PBEsol run on tetragonal Y2ZnIn (P4/mmm) finished: atomic volume = 23.6 Å³ per atom
HSE06 run on orthorhombic Cd3S2Te (Imm2) finished: atomic volume = 28.4 Å³ per atom